With PBEsol, we obtain for HgCs2S2 in I4/mmm, No. 139 (remark: without LO-TO splitting) a top zone-centre optical mode of 372 1/cm.

With r2SCAN, we obtain for AlB2-type ScB2 in P6/mmm, No. 191 (remark: without LO-TO splitting) a top zone-centre optical mode of 754 1/cm.

With PBEsol, we obtain for AlGa2ScN4 in P-42m, No. 111 (remark: without LO-TO splitting) a top zone-centre optical mode of 692 1/cm.

Calculations on ordered Cd0.5Hg0.5S in P-4m2, No. 115 (under 8 GPa) with Stillinger-Weber (force field) (remark: without LO-TO splitting) yield a top zone-centre optical mode of 412 1/cm.